Relaxed structures from a DFT study of interstitial H near the interface of amorphous Al2O3 on amorphous SiO2

They can include metastable forms and reference structures, such as a clean host or a free molecule. Learned potentials proposed many of the starting structures, and made any amorphous part.

A periodic cell (Al104HO296Si70, charge +1), relaxed in HSE06:
471
Lattice="11 11 0 -11 11 0 0 0 24.3453" pbc="T T T"
Al 2.427 8.363 0.08
Al -5.66 12.004 0.141
Al 5.358 12.005 0.139
Al 2.374 19.42 0.058
Al 2.492 2.916 0.161
O 2.875 6.351 0.206
Al 2.495 13.906 0.153
O 2.869 17.333 0.217
Si -3.91 7.398 0.282
Si 7.133 7.405 0.266
O 1.043 1.955 0.386
Si -2.14 5.125 0.427
O -6.819 8.709 0.364
O 4.211 8.694 0.387
O 1.043 12.928 0.362
Si -2.111 16.132 0.421
O -6.934 13.167 0.525
O 4.067 13.152 0.515
O -8.622 10.294 0.61
O 2.382 10.251 0.605
Al -5.007 15.82 0.598
Al 5.962 15.804 0.612
Al -10.126 11.214 0.775
Al 0.898 11.198 0.776
Al -0.495 2.795 0.861
Al -0.489 13.782 0.869
O -3.362 15.34 1.149
O -3.383 4.348 1.166
O -4.971 6.531 1.198
O 6.065 6.54 1.187
O -1.541 12.481 1.186
O 9.438 12.523 1.2
Al -1.148 18.744 1.238
Al -1.208 7.764 1.273
O -2.953 8.287 1.289
O 8.095 8.292 1.263
O -1.417 6.026 1.607
Al -7.173 10.008 1.628
Al 3.848 10.004 1.629
O -1.443 17.015 1.638
O 1.843 7.962 1.704
O -5.869 11.193 1.741
O 5.136 11.198 1.745
O 1.863 18.997 1.705
O 2.632 3.722 1.777
O 2.62 14.671 1.781
Al 2.372 17.315 1.949
Al 2.387 6.285 1.958
O -5.571 15.107 2.084
O 5.414 15.088 2.099
Al 4.152 13.926 2.2
Al -6.841 13.958 2.2
O -0.085 3.544 2.399
O -0.092 14.52 2.41
O 0.626 10.843 2.508
O -10.383 10.853 2.518
O -0.494 8.531 2.611
Al -2.495 12.251 2.578
Al 8.503 12.259 2.588
O -0.482 19.513 2.607
Al 7.409 9.088 2.844
O -3.52 10.83 2.787
O 7.487 10.831 2.792
Al -5.591 6.765 2.945
Al 5.435 6.771 2.931
O 5.799 8.459 2.949
Al -3.627 9.092 2.869
Al 1.26 9.166 2.89
O 1.174 16.516 2.941
Al 1.252 20.181 2.893
Al -3.889 4.101 3.022
Al -0.687 5.139 2.995
O 1.18 5.526 2.967
O -5.229 8.453 2.97
Al -3.876 15.105 3.008
Al -0.688 16.13 2.998
O -3.916 13.264 3.089
O 7.08 13.264 3.113
Al 1.506 3.681 3.214
O 3.688 6.425 3.193
O -7.938 9.868 3.194
O 3.067 9.852 3.187
Al 1.504 14.673 3.212
O 3.667 17.423 3.201
Al -5.084 11.865 3.269
Al 5.922 11.857 3.277
O -6.588 12.991 3.639
O 4.406 12.973 3.647
O -2.253 4.391 3.676
O -2.248 15.374 3.689
Al 0.321 0.866 3.932
O 1.651 1.994 3.899
O -4.648 5.602 3.936
Al 0.32 11.858 3.928
O 1.648 12.983 3.902
O -4.636 16.605 3.931
O -1.398 12.347 3.968
O 9.603 12.353 3.976
O -2.627 8.387 4.1
O 8.385 8.383 4.095
O -0.854 6.269 4.314
O -0.842 17.256 4.323
Al -0.809 18.983 4.342
O 2.767 4.062 4.437
Al -0.815 7.994 4.351
O 2.754 15.057 4.442
O 0.974 8.531 4.524
O 0.974 19.536 4.527
Al -7.142 10.277 4.701
Al 3.859 10.274 4.7
O -5.458 10.831 4.684
O 5.542 10.822 4.688
Al 3.033 5.745 4.797
Al 3.023 16.741 4.802
Al -7.848 13.332 5
Al 3.147 13.327 5.002
Al -1.877 5.187 5.344
Al -1.588 2.373 5.413
O -0.135 3.336 5.396
Al -1.588 13.377 5.404
O -0.133 14.335 5.395
Al -1.872 16.184 5.35
O -10.753 10.887 5.459
O 0.244 10.878 5.452
O -7.445 8.796 5.631
O 3.558 8.793 5.629
O -8.014 11.53 5.604
O 2.981 11.521 5.604
O 4.412 5.701 5.826
Al -4.784 5.933 5.771
Al -3.116 8.209 5.818
Al 7.89 8.21 5.809
O 4.406 16.695 5.827
Al -4.777 16.934 5.766
O -2.631 3.643 6.049
O -3.007 6.383 6.006
Al 1.872 8.316 5.982
O -3.002 17.383 6.007
Al 1.869 19.318 5.985
O 1.999 6.578 6.134
O -3.031 10.036 6.112
O 7.976 10.036 6.109
O -2.625 14.642 6.058
O 1.995 17.579 6.139
O -4.9 7.721 6.172
O 6.105 7.724 6.162
O -1.17 8.341 6.183
Al -4.5 11.027 6.232
Al 6.505 11.023 6.231
O -1.166 19.338 6.184
Al -1.314 10.43 6.439
Al 9.692 10.428 6.442
Al -9.41 11.143 6.595
Al 1.584 11.138 6.593
O -4.435 12.665 6.6
O 6.568 12.662 6.598
O -0.708 5.481 6.719
O -1.495 12.236 6.726
O 9.504 12.235 6.735
O 3.526 13.949 6.691
O -7.473 13.956 6.69
O -0.706 16.478 6.728
Al -6.274 8.516 6.904
Al 4.732 8.515 6.902
Al -0.021 3.931 7.018
Al -0.02 14.927 7.018
O -4.899 15.585 7.017
O 6.098 15.582 7.019
Al -3.886 14.162 7.155
Al 7.112 14.161 7.152
Al 4.343 4.541 7.273
O -5.407 9.992 7.262
O 5.601 9.989 7.264
Al 4.338 15.537 7.274
O -9.312 9.51 7.359
O 1.685 9.505 7.356
Al -1.186 6.903 7.622
Al -1.185 17.907 7.62
O 1.267 1.455 7.701
O 1.547 4.228 7.676
O 1.264 12.45 7.697
O 1.549 15.225 7.675
Al 1.845 5.936 7.861
Al 1.842 16.934 7.868
Al 2.515 2.805 8.248
O -0.892 10.485 8.178
O 10.114 10.484 8.181
Al 2.513 13.801 8.247
Al -0.491 1.315 8.33
O 3.551 5.869 8.332
Al -0.494 12.313 8.326
O 3.551 16.866 8.333
O -0.874 3.112 8.364
O -0.874 14.108 8.364
O 0.462 6.958 8.457
O -2.247 8.119 8.506
O -7.007 8.749 8.531
O 3.995 8.748 8.527
O 0.46 17.962 8.46
O -2.245 19.12 8.511
O -2.284 5.7 8.747
O -2.285 16.701 8.751
Al -8.571 9.386 9.022
Al 2.431 9.383 9.019
Al -5.3 9.605 9.005
Al 5.705 9.606 9.006
O -3.636 14.299 8.953
O 7.361 14.297 8.951
O -6.741 14.615 8.975
O 4.255 14.611 8.976
Al -2.077 9.711 9.218
Al 8.928 9.712 9.222
Al -2.021 4.05 9.334
O -3.69 10.385 9.323
O 7.315 10.387 9.328
Al -2.018 15.051 9.334
Al -3.258 7 9.406
Al -3.257 18.002 9.408
O -4.782 7.913 9.616
O 6.218 7.915 9.617
O -5.952 11.114 9.719
O 5.051 11.114 9.719
Al 5.834 14.647 9.833
Al -5.163 14.651 9.833
O 1.935 2.723 9.938
O 1.928 13.72 9.935
O -8.579 10.86 9.973
O 2.422 10.859 9.967
Al 3.726 5.33 10.121
Al 3.722 16.327 10.122
O 1.755 16.449 10.145
O -0.172 1.037 10.168
O 1.759 5.449 10.152
Al 0.681 6.874 10.236
O -0.172 12.031 10.166
Al 0.678 17.877 10.239
O 1.895 8.205 10.303
O 1.895 19.205 10.302
O -5.38 16.291 10.388
O 5.618 16.287 10.389
Al -4.341 11.642 10.513
Al 6.662 11.641 10.519
O -1.482 9.867 10.822
O 9.523 9.871 10.826
Al -9.427 12.239 10.814
Al 1.571 12.235 10.811
O -1.241 4.156 10.886
O -2.714 12.218 10.908
O 8.286 12.219 10.918
O -1.222 15.156 10.881
O -3.22 6.743 11.134
O 4.004 6.861 11.115
Al -6.983 10.829 11.111
Al 4.017 10.828 11.108
O -5.083 13.408 11.104
O 5.917 13.409 11.107
O -3.221 17.748 11.137
O 4.004 17.858 11.114
Al -5.143 6.965 11.212
Al 5.859 6.969 11.215
O -0.681 7.25 11.174
Si -1.356 11.412 11.188
Si 9.648 11.416 11.194
O -0.682 18.254 11.179
Al 1.529 3.957 11.269
Al 1.516 14.955 11.261
Si 2.936 7.976 11.611
Si 2.936 18.975 11.61
O 3.328 4.155 11.678
O 3.315 15.151 11.678
O -7.305 9.313 11.86
O 3.692 9.316 11.861
O -5.2 10.925 11.942
O 5.796 10.926 11.945
Si -1.944 7.071 12.137
O -7.927 11.967 12.079
O 3.067 11.964 12.074
Si -1.946 18.075 12.142
O 0.94 2.371 12.186
O 0.935 13.364 12.184
O -3.407 14.979 12.226
O -3.419 3.985 12.252
Si -1.838 4.289 12.383
Si -1.827 15.29 12.377
O 0.915 4.963 12.59
Si -4.563 13.963 12.595
Si 6.426 13.963 12.604
O 0.903 15.962 12.578
O -0.822 11.619 12.699
O 10.187 11.623 12.701
O 2.005 7.379 12.768
O -4.983 7.769 12.77
O 6.014 7.768 12.775
O 2.003 18.374 12.761
O -1.738 5.751 13.04
O -1.742 16.75 13.038
O -2.415 8.245 13.137
O -2.419 19.246 13.144
Si -0.219 2.01 13.3
Si 3.713 4.031 13.273
Si -0.226 13.004 13.297
O -5.684 14.872 13.326
O 5.297 14.865 13.331
Si 3.694 15.022 13.274
O -1.27 3.198 13.397
O -1.27 14.198 13.396
Si -4.906 11.249 13.498
Si 6.084 11.246 13.503
O -4.143 12.694 13.508
O 6.842 12.693 13.517
Si 1.639 16.984 13.549
Si 1.653 5.986 13.556
Si -7.753 12.109 13.708
Si 3.234 12.099 13.704
Si -3.915 8.416 13.774
Si 7.081 8.415 13.782
O 3.078 5.312 14.038
O -7.875 13.695 13.997
O 3.106 13.683 13.997
O 3.058 16.302 14.039
O -4.099 10.018 14.107
O 6.893 10.017 14.111
O -6.34 11.504 14.191
O 4.645 11.494 14.192
O -8.853 11.226 14.476
O 2.129 11.208 14.462
O 0.674 17.421 14.747
O 0.15 1.745 14.839
O 0.7 6.417 14.769
O 0.137 12.733 14.839
O -3.974 7.724 15.236
O 7.021 7.727 15.245
Si -9.934 11.664 15.595
Si 1.057 11.651 15.587
Si -0.002 6.543 16.192
O 0.254 10.403 16.183
Si -0.013 17.556 16.178
O 0.27 21.403 16.162
O -1.184 5.458 16.436
O -0.635 8.017 16.437
O -1.188 16.464 16.43
O -0.652 19.026 16.413
Si -4.131 7.857 16.823
Si 6.866 7.859 16.834
O -9.186 12.384 16.808
O 1.823 12.356 16.796
Si -0.299 20.36 17.25
O 1.14 6.32 17.301
O -5.588 7.32 17.261
O 5.396 7.332 17.259
O -3.887 9.437 17.259
Si -0.299 9.354 17.268
O 7.108 9.432 17.278
O 1.151 17.335 17.264
O -3.188 6.755 17.543
O -3.215 17.733 17.544
O -2.824 12.195 17.578
O 8.162 12.205 17.589
O 1.747 14.807 17.628
O 1.699 3.793 17.735
Si -2.171 5.526 17.721
Si -2.154 16.544 17.733
O -2.829 4.031 17.904
O -7.767 8.37 17.943
O -2.791 15.03 17.932
O 3.217 8.377 17.959
O 9.456 9.999 18.035
Si -3.028 10.6 18.035
Si 7.974 10.602 18.049
Si 1.866 2.254 18.136
O -1.549 9.97 18.078
Si 1.893 13.286 18.082
Si 1.871 16.293 18.233
Si 1.867 5.292 18.281
O 3.42 5.739 18.299
Si -6.768 7.148 18.311
Si 4.226 7.155 18.314
O 3.426 16.735 18.279
O 0.723 19.987 18.43
O 0.708 8.998 18.475
Si -2.979 13.536 18.553
Si 8.012 13.542 18.56
O -7.697 13.024 18.847
O 3.318 13.035 18.807
O -1.287 6.04 18.995
Si -8.794 9.013 19.001
Si 2.207 9.032 19.02
O -1.255 17.098 18.97
O 0.755 1.735 19.217
O 0.763 12.832 19.182
O -4.463 13.287 19.193
O 6.54 13.301 19.222
O -8.404 10.534 19.269
O 2.576 10.56 19.289
O -3.705 10.765 19.514
O 7.284 10.774 19.516
O 1.124 5.333 19.739
O 1.111 16.265 19.675
O -1.926 2.504 19.809
O -1.943 13.442 19.823
O -6.271 7.274 19.866
O 4.723 7.293 19.869
Si -7.674 11.803 19.909
Si 3.336 11.836 19.891
Si -4.667 11.947 20.099
Si 6.341 11.953 20.12
O -6.166 11.405 20.176
O 4.83 11.421 20.18
Si -0.347 5.75 20.269
Si -0.325 16.777 20.253
O 2.343 8.155 20.381
O 2.347 19.126 20.351
Si 0.811 1.398 20.816
Si 0.831 12.501 20.769
O -1.268 15.731 21.038
O -1.217 4.721 21.132
Si -7.334 7.524 21.073
Si 3.671 7.53 21.08
H -1.208 8.988 21.064
Si -1.416 3.144 21.217
O 0.032 11.155 21.229
O -8.599 12.252 21.188
O 2.405 12.327 21.157
Si -1.451 14.174 21.194
O 0.002 0.099 21.295
O -0.147 6.957 21.33
O -0.01 17.854 21.378
O 0.063 2.597 21.591
O -4.363 12.294 21.618
O 6.628 12.299 21.639
O 0.024 13.615 21.603
O 3.358 6.199 21.93
O 3.37 17.2 21.938
O -1.041 9.096 22.011
O -6.692 8.629 22.061
O 4.291 8.617 22.096
O -1.082 19.985 22.137
O -2.473 2.853 22.394
O -2.511 13.913 22.381
Si 10.123 10.521 22.545
Si -0.819 10.716 22.526
Si 0.036 7.851 22.635
Si 0.006 18.878 22.616
O -2.261 11.343 22.705
O 8.705 11.261 22.723
Si 7.709 12.517 22.799
Si -3.32 12.579 22.785
O 1.516 19.355 22.934
O 1.519 8.298 22.96
O 2.483 4.079 23.269
Si 3.431 5.365 23.312
O 2.478 15.066 23.261
Si 3.415 16.364 23.318
Si -5.953 9.149 23.363
Si 5.069 9.145 23.376
O -5.861 10.719 23.38
O 5.121 10.713 23.392
O -4.538 8.361 23.532
O 6.478 8.362 23.526
O -6.043 15.915 23.611
O 4.943 15.901 23.617
O -3.027 6.219 23.907
O -0.099 10.498 23.904
O -3.005 17.214 23.892
O -0.683 7.546 24.008
O -0.154 21.524 23.968
O -4.144 12.754 24.147
O -0.522 18.36 24.052
O -1.039 4.145 24.225
O 6.873 12.74 24.157
O -1.025 15.125 24.23

A periodic cell (Al104HO296Si70, net moment 1 μB), relaxed in HSE06:
471
Lattice="11 11 0 -11 11 0 0 0 24.3453" pbc="T T T"
Al 2.349 19.423 0.039
Al 2.426 8.454 0.119
Al -5.617 11.988 0.131
Al 5.394 12.073 0.074
Al 2.486 13.911 0.142
Al 2.517 2.902 0.154
O 2.851 17.35 0.204
O 2.9 6.354 0.262
Si -3.884 7.43 0.29
Si 7.103 7.439 0.274
O 1.04 1.961 0.361
Si -2.121 5.159 0.439
O -6.844 8.714 0.376
O 4.213 8.78 0.363
O 1.03 12.964 0.363
Si -2.134 16.165 0.425
O -6.88 13.177 0.5
O 4.068 13.173 0.491
O -8.654 10.304 0.599
O 2.371 10.328 0.621
Al 5.965 15.813 0.599
Al -5.026 15.864 0.616
Al 0.841 11.225 0.741
Al -10.152 11.23 0.776
Al -0.503 13.804 0.845
Al -0.49 2.814 0.86
O -3.379 4.385 1.162
O -4.951 6.543 1.19
O 6.042 6.579 1.211
O -1.514 12.481 1.2
O 9.44 12.546 1.216
O -3.379 15.365 1.157
Al -1.178 18.79 1.234
O -2.941 8.31 1.317
O 8.065 8.322 1.278
Al -1.195 7.782 1.357
Al -7.199 10.034 1.606
Al 3.845 10.104 1.606
O -1.451 17.054 1.633
O -1.43 6.029 1.654
O -5.876 11.193 1.742
O 5.179 11.26 1.702
O 1.836 19.005 1.691
O 2.641 3.653 1.789
O 1.897 8.029 1.756
O 2.626 14.684 1.772
Al 2.369 17.331 1.937
Al 2.393 6.347 1.982
O -5.578 15.13 2.1
O 5.42 15.096 2.088
Al -6.814 13.941 2.188
Al 4.157 13.933 2.176
O -0.072 3.549 2.405
O -0.098 14.545 2.395
O -10.386 10.873 2.525
O 0.609 10.87 2.501
Al -2.5 12.257 2.566
Al 8.514 12.275 2.604
O -0.496 19.54 2.608
O -0.483 8.56 2.683
O -3.521 10.836 2.803
O 7.495 10.849 2.807
Al -5.584 6.769 2.932
Al -3.621 9.097 2.89
Al 7.404 9.107 2.862
Al 1.268 9.219 2.914
O 1.175 16.532 2.933
Al 1.243 20.194 2.881
Al -3.877 4.122 3.011
Al -0.671 5.141 3.012
O 1.2 5.53 2.962
Al 5.432 6.795 2.96
O -5.218 8.45 2.995
O 5.802 8.478 3.002
Al -3.88 15.117 3.008
Al -0.691 16.151 2.982
O -3.924 13.272 3.075
O 7.089 13.285 3.109
Al 1.527 3.683 3.209
O 3.691 6.446 3.228
O -7.945 9.875 3.182
O 3.09 9.931 3.182
Al 1.504 14.686 3.191
O 3.669 17.434 3.187
Al -5.08 11.861 3.266
Al 5.929 11.883 3.266
O -6.583 12.987 3.641
O 4.402 12.989 3.635
O -2.245 4.395 3.693
O -2.25 15.392 3.684
Al 0.322 0.877 3.943
O 1.649 2.002 3.926
O -4.647 5.607 3.933
Al 0.303 11.883 3.916
O 1.64 13.001 3.898
O -4.633 16.617 3.947
O -1.418 12.359 3.973
O 9.605 12.361 3.995
O -2.62 8.386 4.119
O 8.389 8.393 4.103
O -0.83 6.271 4.336
O -0.837 17.265 4.32
Al -0.808 18.993 4.338
O 2.77 4.069 4.45
Al -0.793 8.001 4.386
O 2.743 15.071 4.437
O 0.974 19.544 4.517
O 1.003 8.559 4.551
Al -7.142 10.279 4.688
Al 3.873 10.304 4.7
O -5.458 10.828 4.685
O 5.554 10.857 4.69
Al 3.039 5.749 4.811
Al 3.025 16.751 4.785
Al -7.843 13.337 5.001
Al 3.138 13.343 4.99
Al -1.867 16.186 5.343
Al -1.589 2.385 5.425
O -0.142 3.352 5.407
Al -1.869 5.192 5.354
Al -1.598 13.373 5.413
O -0.14 14.321 5.408
O -10.749 10.889 5.464
O 0.231 10.902 5.45
O -7.444 8.8 5.624
O 3.578 8.813 5.623
O -8.007 11.528 5.606
O 2.982 11.541 5.606
O 4.418 5.707 5.843
Al -4.784 5.939 5.766
Al -3.116 8.209 5.826
Al 7.898 8.214 5.815
O 4.403 16.703 5.82
Al -4.769 16.937 5.778
O -3.007 6.385 6.008
Al 1.902 8.327 5.994
O -2.988 17.388 6.018
Al 1.868 19.326 5.974
O -2.63 3.652 6.067
O -3.033 10.037 6.123
O 7.982 10.041 6.115
O -2.632 14.648 6.056
O 1.993 17.587 6.126
O 2.012 6.589 6.156
O -4.899 7.724 6.186
O 6.119 7.726 6.175
O -1.166 8.346 6.204
Al -4.503 11.028 6.23
Al 6.514 11.035 6.233
O -1.158 19.342 6.186
Al -1.317 10.437 6.445
Al 9.698 10.432 6.443
Al -9.403 11.145 6.595
Al 1.579 11.152 6.582
O -4.438 12.668 6.595
O 6.573 12.669 6.619
O -0.708 5.489 6.737
O -1.513 12.239 6.743
O 9.508 12.239 6.741
O -7.467 13.956 6.695
O 3.521 13.962 6.686
O -0.698 16.476 6.722
Al -6.277 8.524 6.903
Al 4.744 8.525 6.895
Al -0.019 3.94 7.028
Al -0.023 14.922 7.023
O -4.895 15.588 7.031
O 6.093 15.592 7.019
Al -3.888 14.162 7.156
Al 7.109 14.174 7.161
Al 4.345 4.542 7.28
O -5.41 9.998 7.266
O 5.609 9.997 7.263
Al 4.334 15.545 7.268
O -9.313 9.508 7.356
O 1.694 9.522 7.354
Al -1.183 6.914 7.633
Al -1.187 17.902 7.61
O 1.27 1.455 7.701
O 1.551 4.232 7.679
O 1.259 12.458 7.698
O 1.544 15.229 7.679
Al 1.836 16.939 7.845
Al 1.845 5.939 7.882
Al 2.517 2.806 8.247
O -0.889 10.486 8.183
O 10.117 10.484 8.182
Al 2.513 13.806 8.245
Al -0.489 1.317 8.33
O 3.554 5.86 8.345
Al -0.496 12.315 8.333
O 3.54 16.869 8.329
O -0.872 3.115 8.371
O -0.876 14.11 8.373
O 0.459 6.967 8.47
O -2.251 8.123 8.516
O -7.011 8.749 8.53
O 3.999 8.749 8.518
O 0.459 17.956 8.46
O -2.239 19.116 8.508
O -2.285 16.696 8.743
O -2.289 5.706 8.754
Al -8.577 9.379 9.021
Al 2.436 9.392 9.011
Al -5.3 9.607 9.007
Al 5.708 9.6 9.004
O -3.641 14.289 8.957
O 7.359 14.308 8.959
O -6.744 14.604 8.982
O 4.255 14.617 8.974
Al -2.076 9.715 9.225
Al 8.931 9.708 9.219
Al -2.022 4.056 9.335
O -3.689 10.386 9.333
O 7.316 10.375 9.331
Al -2.027 15.049 9.335
Al -3.266 7.003 9.409
Al -3.251 17.998 9.404
O -4.79 7.916 9.619
O 6.22 7.903 9.607
O -5.952 11.112 9.726
O 5.054 11.107 9.718
Al -5.167 14.636 9.84
Al 5.83 14.647 9.841
O 1.925 2.724 9.934
O 1.934 13.72 9.935
O -8.583 10.855 9.967
O 2.426 10.863 9.963
Al 3.721 5.316 10.127
O 1.75 5.452 10.146
Al 3.718 16.329 10.118
O -0.171 1.033 10.165
Al 0.676 6.883 10.249
O -0.173 12.032 10.17
O 1.756 16.444 10.163
Al 0.675 17.867 10.239
O 1.898 8.21 10.289
O 1.887 19.202 10.307
O -5.383 16.274 10.397
O 5.613 16.289 10.39
Al -4.341 11.635 10.531
Al 6.662 11.632 10.518
O -1.478 9.867 10.828
O 9.526 9.864 10.823
Al -9.427 12.237 10.809
Al 1.574 12.235 10.81
O -1.231 4.16 10.882
O -2.716 12.212 10.929
O 8.288 12.215 10.904
O -1.26 15.154 10.89
O -3.229 6.749 11.137
O 4.004 6.857 11.096
Al -6.989 10.822 11.111
Al 4.02 10.827 11.107
O -5.085 13.4 11.116
O 5.915 13.394 11.104
O -3.22 17.734 11.132
O 3.996 17.861 11.111
Al -5.151 6.966 11.215
Al 5.856 6.953 11.201
O -0.689 7.258 11.186
Si -1.352 11.412 11.199
Si 9.646 11.41 11.187
O -0.684 18.245 11.182
Al 1.508 3.956 11.26
Al 1.534 14.95 11.272
Si 2.94 7.974 11.593
Si 2.927 18.971 11.617
O 3.308 4.152 11.679
O 3.334 15.141 11.676
O -7.322 9.314 11.868
O 3.696 9.311 11.851
O 5.802 10.909 11.944
O -5.208 10.912 11.952
Si -1.956 7.077 12.145
O -7.929 11.976 12.062
O 3.07 11.962 12.071
Si -1.95 18.064 12.144
O 0.929 2.366 12.179
O -3.415 3.965 12.228
O 0.938 13.366 12.179
O -3.432 14.98 12.272
Si -1.838 4.289 12.376
Si -1.85 15.283 12.389
O 0.892 4.962 12.576
Si 6.438 13.938 12.601
Si -4.585 13.953 12.617
O 0.922 15.947 12.597
O 2.001 7.368 12.732
O -0.808 11.618 12.705
O 10.176 11.619 12.695
O -5.001 7.76 12.776
O 5.998 7.753 12.756
O 2.003 18.365 12.774
O -1.757 5.749 13.036
O -1.741 16.743 13.044
O -2.438 8.243 13.148
O -2.438 19.23 13.146
Si -0.232 2.006 13.293
Si 3.68 4.021 13.277
Si -0.218 13.009 13.299
O 5.316 14.841 13.333
O -5.718 14.854 13.338
Si 3.715 15.01 13.272
O -1.278 3.197 13.39
O -1.278 14.188 13.393
Si 1.628 5.992 13.539
Si -4.931 11.233 13.513
Si 6.083 11.223 13.506
O -4.171 12.679 13.527
O 6.855 12.665 13.51
Si 1.665 16.967 13.564
Si -7.782 12.099 13.695
Si 3.23 12.091 13.703
Si -3.939 8.398 13.794
Si 7.056 8.38 13.782
O 3.044 5.304 14.036
O -7.912 13.682 13.994
O 3.113 13.678 13.992
O 3.097 16.299 14.031
O -4.135 9.999 14.13
O 6.867 9.98 14.124
O -6.374 11.491 14.19
O 4.643 11.486 14.186
O -8.901 11.199 14.416
O 2.117 11.2 14.445
O 0.666 6.471 14.716
O 0.125 1.737 14.832
O 0.158 12.759 14.836
O 0.729 17.374 14.79
O 6.97 7.644 15.218
O -4.002 7.686 15.242
Si -9.96 11.636 15.562
Si 1.052 11.651 15.583
Si -0.098 6.541 16.118
O 0.198 10.423 16.142
O 0.23 21.392 16.141
O -1.271 5.423 16.22
Si 0.025 17.504 16.214
O -0.713 8.02 16.376
O -0.608 18.979 16.412
O -1.139 16.403 16.453
O -9.161 12.357 16.739
Si 6.823 7.716 16.816
Si -4.124 7.768 16.843
O 1.858 12.362 16.763
O 1.018 6.274 17.237
Si -0.332 9.342 17.223
Si -0.296 20.328 17.236
O 5.38 7.131 17.254
O -5.593 7.252 17.283
O -3.873 9.337 17.301
O 7.044 9.28 17.274
O 1.157 17.302 17.333
O -3.07 3.782 17.422
O 8.061 12.013 17.421
Si -2.287 5.255 17.499
O -3.196 6.606 17.497
O -3.201 17.63 17.497
O -2.841 12.13 17.6
O 1.571 3.763 17.716
O 1.739 14.772 17.725
Si -2.141 16.452 17.732
O 3.228 8.274 17.9
O -2.773 14.943 17.892
O -7.747 8.376 17.963
O 9.417 9.884 18.007
Si 7.924 10.459 17.994
Si 1.824 2.228 18.072
O -1.552 9.947 18.082
Si -3.046 10.535 18.07
Si 1.905 13.228 18.1
Si 1.735 5.273 18.25
O 3.31 5.66 18.272
Si 4.184 7.03 18.3
Si -6.771 7.133 18.342
O 0.758 8.998 18.338
Si 7.871 13.406 18.294
Si 1.858 16.262 18.324
O 3.409 16.726 18.362
O 0.752 20.034 18.413
Si -2.96 13.475 18.569
O -7.735 13.031 18.782
O 3.328 12.989 18.836
Si 2.223 8.976 18.936
Si -8.776 9.03 19.017
O 6.431 13.152 19.02
O -1.305 16.983 19.018
O 0.716 1.63 19.111
O 2.648 10.495 19.137
O 0.774 12.678 19.14
O -4.443 13.279 19.22
O -8.371 10.534 19.351
O -2.054 2.531 19.531
O -3.792 10.726 19.511
O 7.28 10.686 19.473
O -0.966 7.216 19.633
O 0.992 5.387 19.682
O -1.911 13.413 19.828
O 1.081 16.258 19.755
O 4.673 7.2 19.852
O -6.266 7.291 19.89
Si 3.344 11.734 19.86
Si -7.709 11.876 19.918
Si 6.319 11.874 20.025
H -1.091 8.03 20.13
Si -4.674 11.951 20.135
O 4.83 11.308 20.178
O 2.329 8.147 20.336
O -6.207 11.526 20.263
Si -0.379 16.72 20.319
Si -0.309 5.989 20.448
O 2.329 19.112 20.352
O -1.476 4.877 20.627
Si 0.748 1.537 20.742
Si 0.819 12.346 20.736
Si -1.544 3.301 20.878
Si -7.349 7.521 21.079
Si 3.649 7.535 21.074
O 2.389 12.12 21.132
O -8.664 12.417 21.139
O -1.266 15.647 21.142
O -0.088 11.091 21.169
Si -1.357 14.063 21.22
O -0.036 2.837 21.276
O -0.009 0.287 21.389
O -0.137 17.884 21.381
O 6.65 12.329 21.503
O 0.168 13.591 21.512
O -4.303 12.288 21.639
O 0.142 6.442 21.928
O 3.345 17.193 21.926
O 3.358 6.23 21.966
O 4.341 8.648 22.027
O -0.861 8.85 22.011
O -2.517 2.991 22.138
O -6.724 8.613 22.09
O -1.08 20.105 22.079
Si -0.841 10.417 22.445
O -2.276 13.614 22.463
Si 10.095 10.626 22.57
Si -0.06 18.944 22.589
O -2.34 10.984 22.666
O 8.704 11.415 22.743
Si 7.699 12.668 22.656
Si 0.151 7.811 22.766
Si -3.211 12.34 22.805
O 1.466 19.36 22.928
O 1.649 8.353 22.963
O 2.491 4.09 23.292
Si 3.42 5.392 23.342
Si 5.067 9.189 23.332
O 2.474 15.075 23.258
Si 3.405 16.373 23.312
Si -5.971 9.15 23.375
O -5.925 10.721 23.376
O 5.172 10.759 23.35
O 6.468 8.389 23.524
O -4.547 8.388 23.56
O -6.046 15.936 23.622
O 4.937 15.931 23.614
O -0.094 10.543 23.844
O -2.959 6.286 23.917
O -3.047 17.235 23.906
O 6.834 12.927 24.001
O -0.621 18.447 24.019
O -0.217 21.53 24.01
O -1.064 4.142 24.22
O -0.43 7.591 24.233
O -4.032 12.573 24.174
O -1.048 15.165 24.233
